{"formula": "H-passivated Si(001)-(2×1)", "case": "reaction SnH4(g) + H* → SnH3* + H2(g) (exchange with a surface group; the molecule's Sn atom gives one of its own H atoms to the leaving group, and takes the surface's) at a surface Si atom, 2.36 nm² slab cell", "xc": "transition-state theory on RPBE//r²SCAN+rVV10", "remark": "not checked against measurements", "log10 of the rate of crossing the barrier in s⁻¹ (from the gas at 1 Torr, per free site, 400 °C)": -11.1, "log10 of the rate of crossing the barrier in s⁻¹ (from the gas at 1 Torr, per free site, 600 °C)": -7.4, "log10 of the rate of crossing the barrier in s⁻¹ (from the gas at 1 Torr, per free site, 800 °C)": -5.0, "log10 of the rate of crossing the barrier in s⁻¹ (from the gas at 1 Torr, per free site, 1000 °C)": -3.3}
{"formula": "α-cristobalite SiO2(101) surface with 4.9 single silanols/nm²", "case": "etch step (*O)2SiF2 + CF4(g) → (*O)SiF3 + *OCF3 (CF4 breaking the Si-O back bond; once the site has reacted with 1 HF), periodic slab with a lateral area of 1.63 nm²", "xc": "transition-state theory on HSE06-D3(BJ)//r²SCAN+rVV10", "remark": "r2SCAN+rVV10 missed its lab check on barriers", "log10 of the rate of crossing the barrier in s⁻¹ (from the gas at 1 Torr, per free site, 25 °C)": -55.6, "log10 of the rate of crossing the barrier in s⁻¹ (from the gas at 1 Torr, per free site, 250 °C)": -31.2, "log10 of the rate of crossing the barrier in s⁻¹ (from the gas at 1 Torr, per free site, 600 °C)": -18.0, "log10 of the rate constant of crossing the barrier in s⁻¹ (from the adsorbed state, 25 °C)": -47.5, "log10 of the rate constant of crossing the barrier in s⁻¹ (from the adsorbed state, 250 °C)": -22.4}
{"formula": "Si0.5Ge0.5(001)-(2×1), clean surface", "case": "reaction SiH3CH3(g) → SiH2CH3* + H* (dissociative adsorption) at the two atoms of one dimer (bare Si and bare Si), 2.46 nm² slab cell", "xc": "transition-state theory on HSE06-D3(BJ)//r²SCAN+rVV10", "remark": "r2SCAN+rVV10 missed its lab check on barriers; one random arrangement of the alloy", "log10 of the rate of crossing the barrier in s⁻¹ (from the gas at 1 Torr, per free site, 400 °C)": 3.9, "log10 of the rate of crossing the barrier in s⁻¹ (from the gas at 1 Torr, per free site, 600 °C)": 3.5, "log10 of the rate of crossing the barrier in s⁻¹ (from the gas at 1 Torr, per free site, 800 °C)": 3.3, "log10 of the rate of crossing the barrier in s⁻¹ (from the gas at 1 Torr, per free site, 1000 °C)": 3.2, "log10 of the rate constant of crossing the barrier in s⁻¹ (from the adsorbed state, 400 °C)": 10.2, "log10 of the rate constant of crossing the barrier in s⁻¹ (from the adsorbed state, 600 °C)": 10.7}